β-Si₃N₄ (space group No. 176), Pt at an interstitial site (Ptᵢ), most stable geometry for each charge state by DD-r²SCAN (remark: the supercell may bias an open shell's anisotropy; not checked against measurements) → lowest principal value of the elastic dipole (positive if it expands the crystal) (charge +1, Fermi level at the valence band top) 0.6 eV, middle principal value of the elastic dipole (positive if it expands the crystal) (charge +1, Fermi level at the valence band top) 3.6 eV, highest principal value of the elastic dipole (positive if it expands the crystal) (charge +1, Fermi level at the valence band top) 14.1 eV
bixbyite In₂O₃, As substitutional on O (AsO), most stable geometry for each charge state by HSE06 (remark: not checked against measurements) → lowest principal value of the elastic dipole (positive if it expands the crystal) (charge +1, Fermi level at the valence band top) 11.3 eV, middle principal value of the elastic dipole (positive if it expands the crystal) (charge +1, Fermi level at the valence band top) 17.5 eV, highest principal value of the elastic dipole (positive if it expands the crystal) (charge +1, Fermi level at the valence band top) 29.8 eV
diamond cubic Si, vacancy neighboring substitutional B (VSi–BSi), at the lowest point of the migration energy curve by r²SCAN (remark: a rival form or path lies close; this method missed its lab check) → lowest principal value of the elastic dipole (positive if it expands the crystal) (charge -1, Fermi level at the valence band top) -14.7 eV, middle principal value of the elastic dipole (positive if it expands the crystal) (charge -1, Fermi level at the valence band top) -14.7 eV, highest principal value of the elastic dipole (positive if it expands the crystal) (charge -1, Fermi level at the valence band top) -8.4 eV
monoclinic ZrO₂ (space group No. 14), H at an interstitial site neighboring an Al substitutional on Zr (Hᵢ–Al_Zr), most stable geometry for each charge state by r²SCAN (remark: not checked against measurements) → lowest principal value of the elastic dipole (positive if it expands the crystal) (charge -2, Fermi level at the valence band top) -12.3 eV, middle principal value of the elastic dipole (positive if it expands the crystal) (charge -2, Fermi level at the valence band top) -0.1 eV, highest principal value of the elastic dipole (positive if it expands the crystal) (charge -2, Fermi level at the valence band top) 5.6 eV
hexagonal La₂O₃ (space group No. 164), Cr substitutional on La (CrLa), most stable geometry for each charge state by HSE06 (remark: the supercell may bias an open shell's anisotropy; not checked against measurements) → lowest principal value of the elastic dipole (positive if it expands the crystal) (charge 0) -8.8 eV, middle principal value of the elastic dipole (positive if it expands the crystal) (charge 0) -5.8 eV, highest principal value of the elastic dipole (positive if it expands the crystal) (charge 0) 0.9 eV
rutile GeO₂ (space group No. 136), missing Ge atom (VGe), most stable geometry for each charge state by HSE06 (remark: the same atoms are lower as another defect; a doubtful state; the supercell may bias an open shell's anisotropy; not checked against measurements) → lowest principal value of the elastic dipole (positive if it expands the crystal) (charge 0) 6.9 eV, middle principal value of the elastic dipole (positive if it expands the crystal) (charge 0) 7.5 eV, highest principal value of the elastic dipole (positive if it expands the crystal) (charge 0) 27.9 eV
HfO2 (space group Pca21), vacancy of O, in its lowest form at each charge by HSE06 (remark: not checked against measurements) → lowest principal value of the elastic dipole (positive if it expands the crystal) (charge 0) -4.7 eV, middle principal value of the elastic dipole (positive if it expands the crystal) (charge 0) -2.8 eV, highest principal value of the elastic dipole (positive if it expands the crystal) (charge 0) -0.8 eV
HfSiO4 (space group I41/amd), Ge on Hf's site, in its lowest form at each charge by DD-r²SCAN (remark: not checked against measurements) → lowest principal value of the elastic dipole (positive if it expands the crystal) (charge 0) -19.8 eV, middle principal value of the elastic dipole (positive if it expands the crystal) (charge 0) -15.7 eV, highest principal value of the elastic dipole (positive if it expands the crystal) (charge 0) -1.0 eV